Calculated properties

* Cu2GaAlO4 (C2/m), neutral O vacancy (next to 3 Al and 1 Cu), under +2.4% of biaxial strain in the (10-10) plane, 32-atom cell: GGA-PBEsol average outward displacement of the defect's nearest neighbors -0.076 angstrom, max. displacement of host atoms 0.347 angstrom
* GeSi2N4 (P21/m), neutral N vacancy (site 2 of 4), 28-atom cell: DFT-LDA average outward displacement of the defect's nearest neighbors -0.071 angstrom, max. displacement of host atoms 0.135 angstrom
* rhombohedral AlFeBi₂O₆ (R3), neutral Fe(Al), 40-atom cell: GGA-PBEsol (remark: not the ground state) average outward displacement of the defect's nearest neighbors -0.010 angstrom, max. displacement of host atoms 0.125 angstrom
* tetragonal nickel disilicide (I4/mcm), neutral Vac(Si), under +0.8% of biaxial strain in the (001) plane, 24-atom cell: GGA-PBEsol average outward displacement of the defect's nearest neighbors 0.121 angstrom, max. displacement of host atoms 0.193 angstrom
* TaNb2P3 (P-6m2), neutral P-on-Nb antisite, 24-atom cell: GGA-PBE average outward displacement of the defect's nearest neighbors 0.029 angstrom, max. displacement of host atoms 0.077 angstrom
* monoclinic NbTaAs₂O₁₀ (Pm), neutral Vac(O) (site 1 of 10), 28-atom cell: GGA-PBE average outward displacement of the defect's nearest neighbors 0.223 angstrom, max. displacement of host atoms 1.647 angstrom
* Mo6IrPt (Pm-3), neutral Mo vacancy, 32-atom cell: GGA-PBEsol average outward displacement of the defect's nearest neighbors -0.053 angstrom, max. displacement of host atoms 0.162 angstrom
* InGa3Te2Se2 (P3m1), neutral Te vacancy (site 1 of 2), 32-atom cell: PBE+D3(BJ) average outward displacement of the defect's nearest neighbors -0.224 angstrom, max. displacement of host atoms 0.234 angstrom
* trigonal PtSeTe (P3m1), neutral Se(Pt), 27-atom cell: rev-vdW-DF2 average outward displacement of the defect's nearest neighbors 0.212 angstrom, max. displacement of host atoms 0.354 angstrom
* hexagonal Ge₃Si (P6₃mc), neutral Vac(Si), 32-atom cell: GGA-PBE average outward displacement of the defect's nearest neighbors -0.130 angstrom, max. displacement of host atoms 0.484 angstrom
* monoclinic MoW₃Se₄Te₄ (Cm), neutral Vac(W) (next to 5 Se and 1 Te), 24-atom cell: PBE+D3(BJ) average outward displacement of the defect's nearest neighbors -0.012 angstrom, max. displacement of host atoms 0.497 angstrom
* tetragonal ditantalum silicide (I4/mcm), neutral Vac(Ta), 24-atom cell: GGA-PBE average outward displacement of the defect's nearest neighbors -0.022 angstrom, max. displacement of host atoms 0.177 angstrom
* orthorhombic CoBa₂O₄ (Pnma), neutral Vac(Ba) (9-fold site), 28-atom cell: GGA-PBEsol (remark: not the ground state) average outward displacement of the defect's nearest neighbors 0.105 angstrom, max. displacement of host atoms 0.400 angstrom
* Zr2Ti3N5 (C2/m), neutral N vacancy (next to 2 Ti and 4 Zr), 30-atom cell: r2SCAN meta-GGA average outward displacement of the defect's nearest neighbors 0.039 angstrom, max. displacement of host atoms 0.061 angstrom
* tetragonal NiRuSi₄ (P4/mmm), neutral Si(Ni), 24-atom cell: GGA-PBE average outward displacement of the defect's nearest neighbors 0.124 angstrom, max. displacement of host atoms 0.124 angstrom
* orthorhombic Sn₂GeSi₅ (Amm2), neutral Si(Ge), 32-atom cell: r2SCAN meta-GGA average outward displacement of the defect's nearest neighbors -0.034 angstrom, max. displacement of host atoms 0.036 angstrom
* orthorhombic Al₆WTi (Cmmm), neutral Vac(Ti), 32-atom cell: r2SCAN meta-GGA average outward displacement of the defect's nearest neighbors -0.014 angstrom, max. displacement of host atoms 0.119 angstrom
* rhombohedral NbTaLi₂O₆ (R3), neutral Vac(Li) (site 2 of 2), 40-atom cell: GGA-PBE average outward displacement of the defect's nearest neighbors 0.106 angstrom, max. displacement of host atoms 0.133 angstrom
* trigonal Hg₃Cd₃S₂Se₄ (P3m1), neutral Vac(S) (next to 4 Cd), 36-atom cell: r2SCAN meta-GGA average outward displacement of the defect's nearest neighbors -0.338 angstrom, max. displacement of host atoms 0.840 angstrom
* chalcopyrite BeSiAs₂ (I4̄2d), neutral Si(Be), 32-atom cell: r2SCAN meta-GGA average outward displacement of the defect's nearest neighbors 0.110 angstrom, max. displacement of host atoms 0.113 angstrom
* rhombohedral CdSnSeTe (R3m), neutral Vac(Sn), 28-atom cell: r2SCAN meta-GGA average outward displacement of the defect's nearest neighbors 0.045 angstrom, max. displacement of host atoms 0.161 angstrom
* half-Heusler yttrium platinum bismuth, neutral Pt(Y), 24-atom cell: r2SCAN meta-GGA average outward displacement of the defect's nearest neighbors -0.086 angstrom, max. displacement of host atoms 0.086 angstrom
* trigonal Re₂W (P3̄m1), neutral W(Re) (next to 9 Re and 3 W), 24-atom cell: GGA-PBEsol average outward displacement of the defect's nearest neighbors 0.015 angstrom, max. displacement of host atoms 0.032 angstrom
* R8 elemental silicon (R3̄), neutral Vac(Si) (site 1 of 2), under -1% of biaxial strain in the (0001) plane, 32-atom cell: GGA-PBEsol average outward displacement of the defect's nearest neighbors -0.406 angstrom, max. displacement of host atoms 1.139 angstrom